At the DFT-r2SCAN level, hexagonal Ca1 Ga1 Sn1 [P6<sub>3</sub>/mmc, no. 194] shows an interband ε2 (3 eV) of 22 and an interband ε2 (5 eV) of 6.9.
At the DFT-r2SCAN level, Rh4Pd5Si4 [I4/m] shows an interband ε2 (3 eV) of 12 and an interband ε2 (5 eV) of 6.7.
At the DFT-r2SCAN level, hexagonal Sn3 Te1 Zr5 [P6<sub>3</sub>/mcm, no. 193] shows an interband ε2 (0.5 eV) of 66, an interband ε2 (0.75 eV) of 54, an interband ε2 (1 eV) of 36, an interband ε2 (1.25 eV) of 26, an interband ε2 (1.5 eV) of 20 and an interband ε2 (2 eV) of 16.
According to DFT-r2SCAN, Sr2Cu15Ga2 [R-3m] has an interband ε2 (3 eV) of 7.9 and an interband ε2 (5 eV) of 5.0.